[GGA-PBEsol] Gd2SiWO8 in I-4, at 8 GPa: relative volume change = -4.539 %
[GGA-PBEsol] RuCePO in P4/nmm, tetragonal, external pressure of 10 GPa: relative volume change = -6.519 %
[GGA-PBE] NiCoRu₂Si₈ in R3m, rhombohedral, external pressure of 8 GPa: relative volume change = -4.332 %
[GGA-PBEsol] In₈PAs₇ in I4̄2m, tetragonal, external pressure of 1 GPa: relative volume change = -1.658 %
[GGA-PBE] L10 iron platinum, external pressure of 20 GPa: relative volume change = -7.727 %
[r²SCAN] Cu₄Nb₂TiTa in P4mm, tetragonal, external pressure of 8 GPa: relative volume change = -4.174 %
[GGA-PBEsol] SnGeCS in R3m, rhombohedral, external pressure of 16 GPa: relative volume change = -16.11 %
[GGA-PBEsol] ZrBaO₂Cl₂ in P4mm, tetragonal, external pressure of 16 GPa: relative volume change = -16.94 %
[LDA] PbFe₂SrO₆ in P4/mmm, tetragonal, external pressure of 8 GPa: relative volume change = -4.180 %
[PBE+D3(BJ)] 1T-tantalum disulfide, external pressure of 2 GPa: relative volume change = -3.661 %
[GGA-PBE] hexagonal dicobalt germanide, external pressure of 6 GPa: relative volume change = -2.737 %
[r²SCAN] YScO₃ (yttrium scandate) in R3̄c, rhombohedral, external pressure of 1.5 GPa: relative volume change = -0.909 %